α-cristobalite SiO2(101) with 4.9 single silanols per nm², after adding 2.5 HCl per nm², one impact of a neutral 25 eV Ar atom, incident along the normal, aimed at a point 0.1 Å from the highest Si atom, on a line that passes 1.16 Å from H 0.5 Å above the top and 0.81 Å from O 0.1 Å below the top, slab at 0 K; r2SCAN molecular dynamics (remark: not checked against measurements; a longer run might end differently; one trajectory, not a mean); number of bonds of the slab remaining broken among retained atoms, after relaxation 0.00; post-relaxation number of new bonds between the remaining slab atoms 0.00